Computed values

Task: estimate the hybrid DFT (HSE06) result for hafnium silicate (HfSiO$_{4}$) (I4$_{1}$/amd) ((001) plane strained biaxially by -1.5%).
Answer: calculated band gap E$_{g}$ 7.27 eV
Experimentally, unstrained HfSiO4 (amorphous) has a band gap of 6.0 eV.

Task: estimate the GW (G0W0 from PBEsol) result for SrZrSO6 (P312).
Answer: calculated band gap E$_{g}$ 4.30 eV

Q: What does M06-2X give for BeHgS$_{2}$ (Cm) (+1.5% (001) biaxial strain, out-of-plane dimension fixed)?
A: The calculated band gap E$_{g}$ is 4.52 eV.

Task: estimate the DFT-PBEsol result for BaCo2Si2 (I4/mmm).
Answer: calculated band gap E$_{g}$ 0.00 eV

Q: What does DD-r2SCANH give for B1 magnesium selenide (uniaxial [001] strain of +2.4%)?
A: The calculated band gap E$_{g}$ is 3.09 eV.
Experiment gives unstrained MgSe (zinc blende, F-43m) a band gap of 4.05 eV (300 K).

Q: What does r2SCAN+rVV10 give for TiPtIn (P6$_{3}$/mmc)?
A: The calculated band gap E$_{g}$ is 0.00 eV.

Task: estimate the HISS result for HfRuI$_{6}$ (P$\bar{3}$1m).
Answer: calculated band gap E$_{g}$ 2.97 eV

Task: estimate the hybrid DFT (HSE06) result for In2ZnSiN4 (Pm).
Answer: calculated band gap E$_{g}$ 1.55 eV